DFT results

## gaseous c-Si5H10, name: cyclopentasilane
ωB97X-D3(BJ) results
length of the Si–H bond: 1.489 Å
Si-Si bond length (min.): 2.326 Å
longest Si–Si bond: 2.343 Å

## regular Si-Si bond with added H and Cl near the interface of SiO2 on Si(001) (model 2), 1.9 Å into the Si from interface 1
r²SCAN results
remark: one site in one model; this method missed its lab check
silicon-hydrogen bond length, charge state 0: 1.465 Å
harmonic-approximation Si-H stretch wavenumber ν̃ at q = 0: 2353 1/cm
anharmonic Si–H stretching frequency, charge state 0: 2303 1/cm
harmonic Si-D stretch wavenumber at charge state 0: 1693 1/cm
anharmonic Si-D stretch wavenumber at charge state 0: 1667 1/cm

## complex of added hydrogen and a trivalent silicon center (back-bonded to three C) near the interface in SiO₂-covered 4H-SiC(112̄0), 0.8 Å into the 4H-SiC from interface 1
r²SCAN results
remark: one site in one model; this method missed its lab check
silicon-hydrogen bond length, charge state 0: 1.475 Å
harmonic-approximation Si-H stretch wavenumber ν̃ at q = 0: 2265 1/cm
anharmonic Si–H stretching frequency, charge state 0: 2200 1/cm
harmonic Si-D stretch wavenumber at charge state 0: 1629 1/cm
anharmonic Si-D stretch wavenumber at charge state 0: 1596 1/cm

## complex of added hydrogen and a trivalent silicon center (back-bonded to three C) near the interface in Al₂O₃-covered 4H-SiC(0001), 0.9 Å into the 4H-SiC from interface 1, the Si face, (0001), of 4H-SiC against Al2O3
r²SCAN results
remark: one site in one model; this method missed its lab check
silicon-hydrogen bond length, charge state 0: 1.476 Å
harmonic-approximation Si-H stretch wavenumber ν̃ at q = 0: 2278 1/cm
anharmonic Si–H stretching frequency, charge state 0: 2223 1/cm
harmonic Si-D stretch wavenumber at charge state 0: 1639 1/cm
anharmonic Si-D stretch wavenumber at charge state 0: 1610 1/cm